First-principles data

Formula	Space group	Case	Theory	Remark	Result
TiPtSi2	No. 26	(010) surface plane, 13.3 Å thick film	PET-OMat-S (machine-learned potential)	-	surface formation energy 1.52 J/m^2
TiW3Al2C2	No. 164	-	revTPSS	-	N(E) within ~0.4 eV of E_F 0.452 states/eV per atom
MgCd2ZnTe4	I-4	-	PBEsol+U	-	direction-averaged hole mass m_h (harmonic mean) 0.231 m_e
TiMoAl4	No. 38	Ga substitutional on Al (site 3 of 4), 1/24 substitution	r2SCAN meta-GGA	-	substitution energy 0.13 eV
InGa3Te2SeS	-	two-dimensional structure	r2SCAN meta-GGA	doubtful	electron affinity χ 3.97 eV
SnGe	No. 51	(001) surface plane, H-terminated 12.5 Å slab	r2SCAN meta-GGA	-	ionization energy 4.72 eV
Cu2InGaO4	No. 164	Hg substitutional on In, 1/4 substitution	DFT (PBE)	-	total spin magnetic moment of the cell 1 μB; largest single-site spin moment (m_max) 0.088 μB
TiO2	-	thin film exposing the (110) face, film thickness ~10 Å	HSE03	-	electron affinity χ 5.72 eV
YSc3AlN5	No. 8	neutral N interstitial, calculated in a cell of 50 atoms	r2SCAN meta-GGA	-	total spin magnetic moment of the cell 1 μB; largest single-site spin moment (m_max) 0.143 μB
CaCr2S4	No. 227	-	DFT (PBE)	-	mean atomic volume 21.0 Å^3/atom
LaYNb2O8	C2	neutral O vacancy (site 2 of 4), 24-atom cell, from the pure elements	DFT (PBEsol)	-	E_f 5.83 eV
La2BiO2	I4/mmm	neutral Bi vacancy, 25-atom cell, from the pure elements	PET-MAD-S 1.6 (machine-learned potential)	-	E_f 0.87 eV